Computed values

Formula  Symmetry  System  Method  Calculated VBM–CBM gap [eV]  lab value
CuNi2AuN  P4/mmm  -  SG4  0.00  -
orthorhombic NiGe  Pnma  +1.6% biaxial strain in the (010) plane, other dimensions held  DFT-PBEsol  0.00  -
calcium metagermanate perovskite  Pnma, no. 62  (100)-plane biaxial strain: -2.25%  DFT-HSE06  4.29  -
RaCd<sub>2</sub>Sb<sub>2</sub>  P-3m1, no. 164  lattice fixed to that of RaCd<sub>2</sub>As<sub>2</sub>  DFT-r2SCAN  0.66  -
NaNbOCl<sub>4</sub>  C2, no. 5  -  HSE06+D3(BJ)  3.60  -
Mg<sub>2</sub>La<sub>2</sub>Pd  I4/mmm, no. 139  -  HSEsol  0.00  -
TiTaCu<sub>2</sub>  P-6m2, no. 187  -  optB88-vdW  0.00  -
B2 RuHf  Pm-3m  -  DFT-HSE06  0.00  -
AlSiCN  P3m1, no. 156  under 4 GPa  DFT-HSE06  4.46  -
wurtzite ZnS  P63mc  -4.5% uniaxial strain along [1-100], other dimensions held  DFT-HSE06  3.48  unstrained ZnS (2H, P63mc): band gap = 3.91 eV (2 K, gap at Gamma)
ZnCoP2O7  P1  -  DFT-PBEsol  0.35  -
CaMgSe<sub>2</sub>  R-3m, no. 166  -  PBE0  4.04  -
MgY<sub>2</sub>GeO<sub>6</sub>  R-3, no. 148  -  QSGW  8.28  -
AgZn<sub>2</sub>InSe<sub>4</sub>  I-42m, no. 121  lattice fixed to that of AgZn<sub>2</sub>InS<sub>4</sub>  HISS  2.40  -
Y<sub>3</sub>CuZn<sub>2</sub>Al<sub>3</sub>  P-62m, no. 189  -  DFT-r2SCAN  0.00  -
LaRuP  P4/nmm, no. 129  -  DFT-PBEsol  0.00  -